When tetragonal HfO2 (P42/nmc) whose cation sites are 12.5% La and 6.25% Ge and whose O sites are 3.12% vacant for charge compensation (fully relaxed, single Hf26La4Ge2O62 SQS) is calculated with r2SCAN+rVV10 (remark: not checked against measurements; the tetragonal cell is distorted, and is tetragonal only on average), the shortest cell edge in the pseudocubic setting is 5.132 Å, the intermediate edge length of the pseudocubic cell is 5.144 Å and the longest pseudocubic axis is 5.180 Å.